Simulation summary

Ga2Hg2Se3Te (space group R3m), on the lattice of In2Ga2Se3Te; r2SCAN+D3(BJ) (remark: without LO-TO splitting); top zone-centre optical mode 286 1/cm
AlGaIn2O6 (space group P-6m2), +0.8% biaxial strain in the (0001) plane; PET-OMAD-S (machine-learned potential); strain energy per atom 1.392 meV/atom; mean biaxial stress (tension positive) 2.431 GPa
rubidium hexabromotitanate(IV) (Rb2TiBr6) (space group I4/m), on the lattice of Rb2ZrBr6; GW (G0W0 from HSE06); calculated VBM–CBM gap 4.06 eV
Ag2NiSi (space group I-4m2); vdW-DF-cx; density of states N(E) averaged over approximately EF ± 0.2 eV 0.507 states/eV per atom; average band velocity magnitude at EF 6.240 10⁵ m/s